DFT (r2SCAN) predicts that Ca1 Ir4 P3 (P4/mmm) has a mean interband ε2 from 800 to 2500 nm of 16.
r2SCAN+U+rVV10 predicts that Ca1 I6 Mn1 Rb2 (R-3) has an electron mass (in the ab plane) of 3.7 m_e and an electron mass (along c) of 4.5 m_e.
DFT (r2SCAN) gives K4 O3 Sn1 (Pbca) a mean Bader basin volume (K) of 20.8 Å³, a mean Bader basin volume (Sn) of 30.4 Å³ and a mean Bader basin volume (O) of 19.3 Å³.
r2SCAN shifted to the HSE06 gap gives Ca1 O3 Pd1 (P21/m) a calculated onset above band gap of 0.51 eV, an onset of direct absorption at 10 per μm of 2.93 eV, a direct absorption at 589 nm of 0.00 per μm and an efficiency of an ideal solar cell 0.5 μm thick by direct absorption of 12.0 %.
r2SCAN+rVV10 gives Bi2 Cd1 K4 (C2221) a volume of 41.6 Å³/atom.
r2SCAN+rVV10 gives Fr2 P2 Pt1 (Cmcm) a volume of 32.6 Å³/atom.
r2SCAN+U gives Ag1 Co1 O6 Te1 (Cc) a nearest neighbours (Co–O) of 1.81 Å, a nearest neighbours (Te–O) of 1.93 Å and a nearest neighbours (Ag–O) of 2.16 Å.
r2SCAN+rVV10 predicts that C24H27NO6 (P1) has a mean Bader charge (C) of 0.21 e, a mean Bader charge (H) of 0.13 e, a mean Bader charge (O) of -1.22 e and a mean Bader charge (N) of -1.31 e.
DFT (r2SCAN) predicts that Al3 Ca2 Cu7 (P2/m) has an interband ε2 (3 eV) of 8.4 and an interband ε2 (5 eV) of 5.4.
DFT (r2SCAN) predicts that La2O2(CN2) (P-3m1) has a mean Bader basin volume (La) of 19.5 Å³, a mean Bader basin volume (C) of 8.4 Å³, a mean Bader basin volume (O) of 15.0 Å³ and a mean Bader basin volume (N) of 19.4 Å³.
r2SCAN+rVV10 predicts that C16H12FNO5S (P-1) has an electron mass (at 12° from [011]) of 8.3 m_e, an electron mass (at 3° from [01−1]) of 9.9 m_e and an electron mass (at 6° from the normal to the bc plane) of 28 m_e.
DFT (r2SCAN) predicts that Cu1 Y1 Zn11 (C2/m) (remark: metallic, and in good metals electrons carry most of the heat) has a bulk over shear modulus of 1.73, a longitudinal sound speed of 4.82 km/s, a transverse sound speed of 2.75 km/s, a mean sound speed of 3.06 km/s, a Debye temperature of 371 K and a minimum lattice thermal conductivity of 0.95 W/(m K).
hybrid DFT (HSE06) predicts that Ba(SCN)2 (C2/c) has a calculated least direct gap of 5.14 eV and a calculated band gap with spin-orbit coupling of 5.12 eV.
DFT (r2SCAN) predicts that B2 Cd1 Hf1 O6 (R-3) has an electrons per atom (filled shells, O 2p) of 5.0 and a band centre from the valence band top (filled shells, O 2p) of -2.90 eV.
DFT (r2SCAN) gives Au3 Bi1 Pd4 (I4/mmm) an electrons per atom (filled shells, Bi 6p) of 3.1 and a band centre from the Fermi level (filled shells, Bi 6p) of -4.36 eV.
DFT (r2SCAN) predicts that Ca2 Ga3 Ni1 (Cm) has an electrons per atom (filled shells, Ni 3d) of 9.0, a band centre from the Fermi level (filled shells, Ni 3d) of -1.58 eV, an electrons per atom (filled shells, Ga 4s) of 1.3, a band centre from the Fermi level (filled shells, Ga 4s) of -6.25 eV, an electrons per atom (filled shells, Ga 4p) of 2.6 and a band centre from the Fermi level (filled shells, Ga 4p) of -2.46 eV.